| Compound | Symmetry | System | Functional | Result |
|---|---|---|---|---|
| TiFeB$_{3}$ | Cmcm | (131)-oriented surface | PET-MAD | machine learning force field (MLFF) energy of nondissociative H$_{2}$O adsorption at MLFF-relaxed geometries -1.03 eV |
| D019 ZrNi3 | P63/mmc | (0001) surface, no spin | PBEsol | work function Φ 4.67 eV |
| TiVC | I$\bar{4}$2d | native carbon interstitial | r2SCAN | binding energy (BE) of one additional C atom 0.76 eV; ΔV$_{rel}$(C_i) 1.7 Å³; total magnetic moment of the cell with one extra C atom relative to the pristine cell 0.00 μB |
| spiroffite-type Co$_{2}$Te$_{3}$O$_{8}$ | - | (111)-oriented surface | r2SCAN+rVV10 | surface energy γ 0.57 J m⁻² |